formula	symmetry	functional	remark	ΔEf [eV atom⁻¹]
Pd-Au compound PdAu2	#139	WC	doubtful: it includes the strain energy of another functional's geometry	-0.05
Al3AsP2O12	C2	MACE-MPA-0+D3(BJ) (machine-learned potential)	-	-2.61
ordered Ga0.5Al0.5As0.5Sb0.5	#160	DFT (LDA)	doubtful: it includes the strain energy of another functional's geometry	-0.24
AuCsICl2	#69	MACE-MPA-0 (machine-learned potential)	-	-1.07
ordered Cd0.6Zn0.4S	#8	DFT-PBEsol	-	-0.69
ordered Sr0.5Ca1.5HgSn	#115	PET-MAD-S 1.6 (machine-learned potential)	-	-0.74
AgTcO4	I41/a	DFT-PBE	-	-1.11
In3As2Sb	I-4m2	SCAN	doubtful: it includes the strain energy of another functional's geometry	-0.26
Ta-Os-Al compound TaOs2Al	#225	DFT-PBEsol	-	-0.50
ordered Hf0.5Ti0.5Si	#11	PW91	doubtful: it includes the strain energy of another functional's geometry	-0.76
Si6C3Sn2Ge	#8	DFT-PBE	-	0.36
Al2B2PN3	#156	PET-OMat-S (machine-learned potential)	-	-0.80